Computed values

compound  theory  remark  site-to-site jump frequency per path along the easiest direction at 25 °C [s⁻¹]  site-to-site jump frequency per path along the easiest direction at 100 °C [s⁻¹]  site-to-site jump frequency per path along the easiest direction at 250 °C [s⁻¹]  site-to-site jump frequency per path along the easiest direction at 400 °C [s⁻¹]
single adsorbed Ru atom on Ru(0001) surface-alloyed with Pd to 25% of the top layer  transition-state theory on RPBE with r²SCAN+rVV10's prefactor  not checked against measurements; the added element's arrangement is assumed  2.7e-11  1.3e-06  0.29  270